Computed values

Calculations on the reaction [C4H9O3P]H* + Ru(EtCp)(dmpd) → [C4H9O3P]Ru(EtCp)* + Hdmpd (Ru(EtCp)(dmpd) = (2,4-dimethylpentadienyl)(ethylcyclopentadienyl)ruthenium) at a full inhibitor layer of butylphosphonic acid (bound by BuPO3H2 + OH* → PC4H10O3* + H2O; 3.4 per nm²) on amorphous SiO2 with 4.1 OH per nm² (1.45 nm² cell, gas at 10 Pa) with transition-state theory on HSE06-D3(BJ)//r²SCAN+rVV10 (remark: not checked against measurements; a higher saddle may lie on the way; an unconfirmed saddle; one patch of a glass that a learned potential made; the slab has a lower form; with estimated vibrations) yield a log10 of the reaction probability per collision (250 °C) of -14.3.
With transition-state theory on rev-vdW-DF2//r²SCAN+rVV10, we obtain for the reaction O-H* + Mo(NtBu)2(NMe2)2 → O-Mo(NtBu)2(NMe2)* + HNMe2 (with further changes of bonds; Mo(NtBu)2(NMe2)2 = bis(tert-butylimido)bis(dimethylamido)molybdenum) on TiN(111) + 1 ML O (next-layer N sites) + 1/3 ML H (on O) (10 Pa gas pressure, 1.62 nm² cell) (remark: this method missed its lab check on sticking probabilities; an upper limit; no saddle was found) a log10 of the reaction probability per collision (250 °C) of 0.0.
With transition-state theory on rev-vdW-DF2//r²SCAN+rVV10, we obtain for the reaction Ru(EtCp)2 → C14H17Ru* + H* (by C-H scission; Ru(EtCp)2 = bis(ethylcyclopentadienyl)ruthenium) at a full inhibitor layer of (dimethylamino)dimethyl(3,3,3-trifluoropropyl)silane (bound by SiMe2(C2H4CF3)(NMe2) → SiC7H15NF3* + ½ H2; 1.9 per nm²) on pristine Ru(0001) (10 Pa gas pressure, 1.57 nm² cell) (remark: not checked against measurements; an unconfirmed saddle; may include the layer's own decomposition; other bonds change too; the inhibitors move aside, over an unknown barrier; the true top may be higher; with estimated vibrations) a log10 of the reaction probability per collision (250 °C) of 0.0.
With transition-state theory on r²SCAN+rVV10, we obtain for the reaction [C3H7O]* + HfCl4 → Cl* + [C3H7O]HfCl3 at a full inhibitor layer of isopropanol (bound by iPrOH → C3H7O* + ½ H2; 3.4 per nm²) on pristine Cu(111) (10 Pa gas pressure, 1.48 nm² cell) (remark: not checked against measurements; an upper limit; with estimated vibrations) a log10 of the reaction probability per collision (250 °C) of 0.0.
With transition-state theory on r²SCAN+rVV10, we obtain for the reaction MoO2Cl2 → MoOCl2* + O* at a full inhibitor layer of ethanol (bound by EtOH → C2H5O* + ½ H2; 6.7 per nm²), less one molecule per cell, on pristine W(110) (10 Pa gas pressure, 1.48 nm² cell) (remark: not checked against measurements; from a constrained structure, not a true saddle; the reference layer relaxed to a lower form; the top may be a constrained point on the way into the layer; the top of the way in, as none of the reaction's own was located; with estimated vibrations) a log10 of the reaction probability per collision (400 °C) of 0.0.
With transition-state theory on rev-vdW-DF2//r²SCAN+rVV10, we obtain for the reaction O-H* + Hf(NEtMe)4 → O-Hf(NEtMe)3* + HNEtMe (Hf(NEtMe)4 = tetrakis(ethylmethylamido)hafnium) on amorphous HfO2 surface with an OH density of 6.7 nm⁻² (10 Pa gas pressure, 1.19 nm² cell) (remark: this method missed its lab check on sticking probabilities; an upper limit; one patch of a glass that a learned potential made) a log10 of the reaction probability per collision (250 °C) of 0.0.
Calculations on the reaction Hf(NMe2)4 → C8H23HfN4* + H* (by C-H scission; Hf(NMe2)4 = tetrakis(dimethylamido)hafnium) at a full inhibitor layer of butanethiol (bound by BuSH → C4H9S* + H*; 4.4 per nm²) on clean (010) surface of orthorhombic NiSi (Pnma, b < a and b < c) (10 Pa gas pressure, 1.13 nm² cell) with transition-state theory on optB88-vdW//r²SCAN+rVV10 (remark: not checked against measurements; the slab has a lower form; with estimated vibrations) yield a log10 of the reaction probability per collision (250 °C) of -27.8.
With transition-state theory on HSE06-D3(BJ)//r²SCAN+rVV10, we obtain for the reaction [C6H6N]* + MoCl5 → Cl* + [C6H6N]MoCl4 at a full inhibitor layer of aniline (bound by aniline + OH* → C6H6N* + H2O; 3.3 per nm²) on hydroxylated hexagonal La2O3(0001), with 10.0 OH per nm² (1.20 nm² cell, gas at 10 Pa) (remark: not checked against measurements; from a constrained structure, not a true saddle; the constraint may raise the top; the slab has a lower form; the surface has many forms, and lower ones may exist; with estimated vibrations) a log10 of the reaction probability per collision (400 °C) of -0.8.
Calculations on the reaction [C4H9S]* + MoCl5 → Cl* + [C4H9S]MoCl4 at a full inhibitor layer of butanethiol (bound by BuSH → C4H9S* + H*; 3.6 per nm²) on CoSi2(111) (bare, Si-Co-Si termination) (10 Pa gas pressure, 1.10 nm² cell) with transition-state theory on r²SCAN+rVV10 (remark: not checked against measurements; each molecule is taken to wait as the bound ion; with estimated vibrations) yield a log10 of the reaction probability per collision (400 °C) of -6.5.
With transition-state theory on optB88-vdW//r²SCAN+rVV10, we obtain for the reaction MoF6 → MoF4* + F* + F* at a full inhibitor layer of bis(dimethylamino)dimethylsilane (bound by SiMe2(NMe2)2 → SiC6H17N2* + ½ H2; 2.0 per nm²) on bare Mo(110) (1.54 nm² cell, gas at 10 Pa) (remark: not checked against measurements; an upper limit; the inhibitors move aside, over an unknown barrier; with estimated vibrations) a log10 of the reaction probability per collision (400 °C) of 0.0.
With transition-state theory on rev-vdW-DF2//r²SCAN+rVV10, we obtain for the reaction [C2H3O2]* + Ta(NMe2)5 → NMe2* + [C2H3O2]Ta(NMe2)4* (Ta(NMe2)5 = pentakis(dimethylamido)tantalum) at a full inhibitor layer of acetic acid (bound by AcOH → C2H3O2* + ½ H2; 5.2 per nm²) on bare cubic TaN(100), distorted (10 Pa gas pressure, 1.54 nm² cell) (remark: not checked against measurements; a structure isn't fully relaxed; from a constrained structure, not a true saddle; the ideal slab's distortion is peculiar to this cell; with estimated vibrations) a log10 of the reaction probability per collision (250 °C) of -48.1.
Calculations on the reaction Mo(PhEt)2 → Mo(PhEt)* + PhEt (Mo(PhEt)2 = bis(ethylbenzene)molybdenum) on bare a-Al2O3 (10 Pa gas pressure, 1.11 nm² cell) with transition-state theory on optB88-vdW//r²SCAN+rVV10 (remark: r2SCAN+rVV10 missed its lab check on sticking probabilities; a lower path may exist; from a constrained structure, not a true saddle; one patch of a glass that a learned potential made; with estimated vibrations) yield a log10 of the reaction probability per collision (250 °C) of -2.8.